* initially bare (111)-oriented Cu2O after a surface uptake of 2.4 × 10¹⁴ HBr/cm², 1.24 nm² cell: RPBE//r²SCAN+rVV10 (remark: a rebuilt layer, which a real surface needn't reach) surface-modification-induced change in vacuum level relative to the electrostatic potential at the slab center 0.42 eV
* Cu in Fm-3m, no. 225, unsupported 1.14-nm-thick nanosheet with (110) faces, made, 9 atomic layers, with 5.5 O atoms/nm² adsorbed in an ordered layer on the top face, 300 K, current along [001]: RPBE on rescaled r²SCAN geometries (remark: not checked against measurements) Sharvin conductance per width GSh/W at a Fermi-level offset of -0.2 eV 8.61 G₀/nm, Sharvin conductance per width GSh/W at a Fermi-level offset of -0.1 eV 9.05 G₀/nm, Sharvin conductance per width GSh/W at a Fermi-level offset of +0.1 eV 10.1 G₀/nm, Sharvin conductance per width GSh/W at a Fermi-level offset of +0.2 eV 10.7 G₀/nm
* Hf in place of one Mo atom in the top plane of the Mo(111) surface: RPBE on rescaled rev-vdW-DF2 geometries (remark: the same calculation in rev-vdW-DF2 missed its lab check on pure metals) reaction energy ΔE for host + Hf(s) → Hf-substituted host + Mo(s) -0.72 eV, ΔE_seg (this site minus the equivalent site at 5.2 Å depth) -0.65 eV
* bare Ag(111) surface, ordered monolayer of the phosphonic acid C12H11O3P (R-PO(OH)2 → RPO3H* + ½ H2, R = biphenyl-4-yl), 4.63 molecules per nm², 2 per cell: r²SCAN+rVV10 on rev-vdW-DF2 geometries (remark: not checked against measurements) monolayer formation energy per molecule from the uncoated substrate and the vapor (negative values favorable) -2.07 eV, work function of the surface without the monolayer 4.53 eV
* zinc-blende SiGe, Mn substituting for Si, an ordered alloy, charge 0, spin 3/2, about C3v symmetry, nucleus: Si with 4 Ge at 2.37 to 2.40 Å, 4.01 Å from the atom with the most spin, mean of 3 alike: HSE06 hybrid DFT (remark: may be spin-contaminated; sensitive to the k-mesh; the isotropic part lacks core polarization) ²⁹Si isotropic hyperfine coupling constant -7.91 MHz, ²⁹Si anisotropic hyperfine parameter b (with A∥ = a + 2b) -0.76 MHz
* reaction Ni(tmeda)Cl* + Al(CH3)2Cl2* → Ni(tmeda)(CH3)Cl* + Al(CH3)Cl2* on Al-terminated Ni2Al3(10-11), tmeda: tetramethylethylenediamine: rev-vdW-DF2 (remark: the barrier may be far too high, as the path may not begin at the reactant's lowest pose; further bonds break past the saddle) stretched Al-C bond length in the TS geometry (bond breaking) 2.50 angstrom, forming Ni-C bond distance at the TS 2.68 angstrom, ν_imag of the transition state (magnitude, slab frozen) 144 1/cm, total net Bader charge of the adsorbed species in the TS geometry -3.95 e, ZPE correction to the forward barrier -0.04 eV
* cyclo[CH(O)CHCHCHCH]_ads → cyclo[CCHCH(O)CHCH]_ads + H_ads at the iridium (100) surface: r²SCAN+rVV10//rev-vdW-DF2 (remark: the same calculation in rev-vdW-DF2 missed its lab check) activation energy from the adsorbed reactant 0.88 eV
* complex of Mo(N(CH3)2)3(HCOO) with HN(CH3)2 formed in the gas-phase protolysis of Mo(N(CH3)2)4 by HCOOH, singlet: PW6B95-D3(BJ)//ωB97X-D3(BJ) (remark: not checked against measurements) ΔH_298 with respect to the isolated reactants -110.5 kJ mol⁻¹
* an extra Sr atom in amorphous HfO2, charge +2, mean over cells: r2SCAN meta-GGA (remark: a learned potential made the glass) QTAIM charge of Sr at the start of migration 1.60 e, N↑ − N↓ in the initial state of migration 0.0 μ_B, shortest interatomic distance to Sr in the initial state of migration 2.39 angstrom, host strain energy at the start of the migration path 1.93 eV
* a-GaZnO (Ga:Zn = 1:2), Ga atom (bonded to 4 O; 3.46 Å from the defect) at interstitial H (charge -1; as H on metal; nearest metals Zn at 1.6 Å, Zn at 1.7 Å, Ga at 2.7 Å, Zn at 3.0 Å and Ga at 3.5 Å): LAK on r²SCAN geometries (remark: such values missed their lab check; a learned potential made the glass; usually not the lowest form at this charge; includes a lasting rearrangement of the glass; the sign means little, as η is near 1) ⁷¹Ga QCC (C_Q) -16.4 MHz
* OH-terminated m-HfO2(001) (7.6 bridging OH nm⁻²), O atom (bonded to C) of intact adsorbed CO, coverage 0.95 per nm²: r²SCAN ΔSCF on r²SCAN+rVV10 geometries (remark: not checked against measurements) O 1s binding-energy shift excluding final-state relaxation, relative to O bound to C in gaseous CO 0.63 eV
* SiH2Cl2* → SiH2Cl* + Cl* on the Si-terminated CoSi2(111) surface with 1.8 PF3/nm² preadsorbed, 1.12 nm² cell: rev-vdW-DF2 (remark: this method missed its lab check on clean surfaces' barriers) activation energy from the adsorbed reactant 0.70 eV, activation energy of the reverse reaction from the separately adsorbed products 1.27 eV, apparent activation barrier, referenced to the gas-phase reactant 0.28 eV
* Al2O3 on the cation-terminated In0.5Ga0.5As(001) surface, In atom (bonded to 2 O at 2.14 to 2.21 Å and 2 As at 2.57 to 2.61 Å; 3.1 Å from the defect's centre; 0.6 Å into the In0.5Ga0.5As from the interface) at an O vacancy (charge 0; at the interface) in a stack: HSE06 hybrid DFT (remark: one small model of the interface; the alloy is an ordered stand-in; includes a wider rearrangement of the stack; its carriers may lie in a trap of the stack's own; atoms move off their sites) IAO partial charge on In in the ground state 0.75 e
* gaseous Fe(CO)4(PF3), name: tetracarbonyl(trifluorophosphine)iron: binary-encounter-Bethe (BEB) theory on G0W0 levels//ωB97X-D3(BJ) (remark: not checked against measurements) Maxwellian EII rate coefficient at kT_e = 2 eV 3.7e-16 m³/s, Maxwellian EII rate coefficient at kT_e = 3 eV 2.7e-15 m³/s, Maxwellian EII rate coefficient at kT_e = 5 eV 1.8e-14 m³/s, Maxwellian EII rate coefficient at kT_e = 10 eV 1.1e-13 m³/s
* magnesium- and tin-codoped wurtzite GaN, with 4.17% and 4.17% of cation sites occupied, respectively, stress-free, one quasi-random Ga44Mg2Sn2N48 cell, lowest unconstrained path found for polarization reversal in 48 formula units: r²SCAN+rVV10 (remark: not checked against measurements) ferroelectric switching barrier 113.6 meV per formula unit
* an extra Cr atom in hydrogenated amorphous silicon carbonitride (SiCN:H) with 39% H, charge +2, Fermi level at mid-gap, mean over cells' lowest sites: HSE06 on r²SCAN geometries (remark: not checked against measurements; the glass is a bond-switching model; the glass settled further in some cells) solution energy relative to a free Cr atom -0.28 eV